Simulation summary

| formula | symmetry | functional | remark | result |
|---|---|---|---|---|
| tetragonal ordered Mg0.5Cd0.5F2 | #109 | mTASK | doubtful | hole mass (harmonic mean over directions) 2.393 m_e |
| orthorhombic Ca2ZrO4 (calcium zirconium oxide) | #55 | DFT-LDA | - | hole mass (harmonic mean over directions) 1.614 m_e |
| tetragonal Cd3SnSe4 (cadmium tin selenide) | #121 | DFT (r2SCAN) | - | hole mass (harmonic mean over directions) 0.770 m_e |
| monoclinic Ga2S2Te | #9 | LMBJ | - | hole mass (harmonic mean over directions) 0.880 m_e |
| orthorhombic Y2WN4 (yttrium tungsten nitride) | #70 | TASK | - | hole mass (harmonic mean over directions) 1.538 m_e |
| tetragonal CsLiOsO4 (cesium lithium osmium oxide) | #82 | r²SCAN+D3(BJ) | doubtful | hole mass (harmonic mean over directions) 8.915 m_e |
| Cd4HgZnSe6 | P3m1 | DFT (r2SCAN) | - | hole mass (harmonic mean over directions) 0.223 m_e |
| triclinic NbS2IBr | #2 | rVV10 | doubtful | hole mass (harmonic mean over directions) 1.775 m_e |
| hexagonal RbZnAs (rubidium zinc arsenide) | #194 | DFT-LDA | - | hole mass (harmonic mean over directions) 0.074 m_e; shear modulus (Hill average) 26.39 GPa; Young's modulus (Hill average) 64.67 GPa; elastic constant C11 108.4 GPa; elastic constant C12 33.21 GPa |
| tetragonal ordered ZnS0.8Te0.2 | #119 | TM | doubtful: the cell isn't fully relaxed | hole mass (harmonic mean over directions) 0.478 m_e |
| tetragonal SrCaSi (strontium calcium silicide) | #131 | HLE17 | - | hole mass (harmonic mean over directions) 0.794 m_e |
| Ga4C2SSe | I-4 | mBJ | - | hole mass (harmonic mean over directions) 0.378 m_e |
| monoclinic CaOCl | #12 | rev-vdW-DF2 | doubtful | hole mass (harmonic mean over directions) 2.381 m_e |
| monoclinic Ge4S2SeTe | #12 | DFT (r2SCAN) | doubtful: the gap is so narrow that the bands may be inverted | hole mass (harmonic mean over directions) 0.029 m_e |
| monoclinic ordered KTe0.5Se1.5 | #9 | DFT (r2SCAN) | doubtful: it relaxed to a cell whose proportions differ from the given one's by over 8% | hole mass (harmonic mean over directions) 5.025 m_e; shear modulus (Hill average) 7.12 GPa; Young's modulus (Hill average) 18.10 GPa; Poisson's ratio (Hill average) 0.271; longitudinal speed of sound in a polycrystal 2.559 km/s |
| Sr2AlAsO6 | Fm-3m | hybrid DFT (HSE06) | doubtful | hole mass (harmonic mean over directions) 0.938 m_e |